Computed values

AlAs(110)/TlInSe2(110) junction, coincidence cell 3 by r2SCAN+rVV10 -> W_sep 0.285 J m⁻², shortest film–substrate distance 2.59 Å, interface dipole (ID) 1.04 eV
1L-MoSe2 on a TiSe2 electrode by r2SCAN+rVV10 -> work of adhesion W_adh for rigid separation 0.287 J m⁻², out-of-plane spacing between the 2D layer and the electrode 3.43 Å, contact work function 5.48 eV, vacuum level shift on adding the 2D layer -0.129 eV
monolayer TiS3 on Ag(111) by r2SCAN+rVV10 -> work of adhesion W_adh for rigid separation 0.769 J m⁻², out-of-plane spacing between the 2D layer and the electrode 2.70 Å, contact work function 4.55 eV, vacuum level shift on adding the 2D layer 0.376 eV
ErSb(100) on top of Ag2BaGeS4(001) by r2SCAN+rVV10 with HSE06 band edges (remark: this method failed a lab check: a barrier's change between two metals on one substrate; 4f levels left out) -> barrier height Φ_Bn 0.541 eV, barrier height Φ_Bp 1.08 eV
Fm-3m Pt(111) on Fm-3m Rb2Te(111), fit 2 by r2SCAN+rVV10 with HSE06 band edges (remark: this method failed a lab check: a barrier's change between two metals on one substrate) -> barrier height Φ_Bn 0.244 eV, barrier height Φ_Bp 2.28 eV
ScSb(100)/SnO2(110) junction by r2SCAN+rVV10 -> shortest film–substrate distance 1.99 Å, interface dipole (ID) -1.48 eV
I41/a ZrGeO4(001) on Aea2 Si2CN4(100) by r2SCAN+rVV10 with HSE06 band edges -> valence band offset (ZrGeO4 relative to Si2CN4) -1.74 eV, conduction band offset (ZrGeO4 relative to Si2CN4) -1.69 eV
Te(10-10) with an InP(100) overlayer by r2SCAN+rVV10 with HSE06 band edges -> valence band offset (InP relative to Te) -1.30 eV, conduction band offset (InP relative to Te) -0.325 eV
In0.625Ga0.375As/In0.625Al0.375As heterojunction on In0.625Al0.375As(001) by HSE06 + SOC -> conduction band offset (In0.625Al0.375As relative to In0.625Ga0.375As) 0.430 eV, valence band offset (In0.625Ga0.375As relative to In0.625Al0.375As) 0.190 eV, calculated E_g(In0.625Ga0.375As) 0.514 eV, calculated E_g(In0.625Al0.375As) 1.13 eV
Ge(110) with a BaTe2(112) overlayer by r2SCAN+rVV10 with HSE06 band edges -> valence band offset (BaTe2 relative to Ge) -0.746 eV, conduction band offset (BaTe2 relative to Ge) -0.337 eV
Cu(100)/TbZn(100) junction, coincidence cell 3 by r2SCAN+rVV10 -> W_sep 3.40 J m⁻², shortest film–substrate distance 2.42 Å, contact potential difference 0.283 eV
SiGe(110)/cubic CdSe(110) junction by r2SCAN+rVV10 -> W_sep 1.03 J m⁻², shortest film–substrate distance 2.32 Å
Pnma GdScO3(001) on Fm-3m KBr(110) by r2SCAN+rVV10 -> W_sep 0.560 J m⁻², shortest film–substrate distance 2.64 Å, interface dipole (ID) 0.940 eV
Cu(001) coating on orthorhombic perovskite-type YAlO3(100) by r2SCAN+rVV10 (remark: this method failed a lab check: a work of adhesion's change between two substrates) -> W_sep 1.26 J m⁻², work of adhesion (limited to the metal's work of cohesion) 1.26 J m⁻², equilibrium wetting angle θ_eq 112 degrees
EuTi2Sb2O [P4/mmm] by DFT (r2SCAN) (remark: the crystal is unstable) -> energy liberated by reaction with solid Al 1.09 eV per Al atom
HfS3(001) with a Cs2TeCl6(100) overlayer, coincidence cell 2 by r2SCAN+rVV10 with HSE06 band edges -> valence band offset (Cs2TeCl6 relative to HfS3) 0.840 eV, conduction band offset (Cs2TeCl6 relative to HfS3) 2.09 eV